First-principles data

crystal & theory & remark & segregation energy from its most stable site in bulk W (negative if bound) [eV] \\
\hline
B diffusion along the Σ3 (110) twist grain boundary in bcc W & PBEsol & the same calculation in r2SCAN missed its lab check & -1.58 \\